DFT results

At the r2SCAN level, O interstitial in a TiN(001)/monoclinic HfO2(010)/TiN(001) stack containing 7.5 additional O per nm² (interface 1, outermost electrode plane, sheet density 9.4×10¹³ cm⁻²) (remark: one site in one model; the defect moves or rebonds away from this site; includes a wider rearrangement of the stack; not checked against measurements) shows a ΔEf at the gate-electrode Fermi level, O2 molecules as reference of -2.31 eV.
At the HSE06 level, O interstitial in a TiN(001)/monoclinic ZrO2(010)/TiN(001) stack containing 5.5 additional O per nm² (electrode side of interface 1, 2.4 Å from the interface, 9.2×10¹³ /cm²) (remark: one site in one model; the defect moves or rebonds away from this site; not checked against measurements) shows a ΔEf at the gate-electrode Fermi level, O2 molecules as reference of -0.92 eV.
According to HSE06, an O vacancy in a stack of amorphous HfO2 and amorphous SiO2 between TiN(001) electrodes with 1.7 more O per nm² (6.5 Å from the electrode's outer plane at interface 1 (with the amorphous HfO2), in the amorphous HfO2, at a site bonded to 3 Hf, 8.6×10¹³ per cm²) (remark: one site in one model; not checked against measurements) has a ΔEf at the gate-electrode Fermi level, O2 molecules as reference of 6.65 eV, a reaction energy for O scavenging from this site by the electrode, interstitial incorporation in its interior (negative = exothermic) of 8.29 eV, an energy change on transferring O from this site to a pre-existing N vacancy in the gate metal (negative if favorable) of 2.67 eV and an energy to move O from this site to the nearer interface (negative if favorable) of 2.15 eV.
At the LAK level, F substituting for O in a Pt(111)/monoclinic HfO2(010)/Pt(111) stack (2.4 Å from the outermost electrode layer at interface 1, site with 2 Hf + 1 Pt nearest neighbours, areal density 9.4×10¹³ cm⁻²) (remark: one site in one model; run without spin; not checked against measurements) shows a ΔEf at the gate-electrode Fermi level, F2 and O2 molecules as references of -1.29 eV.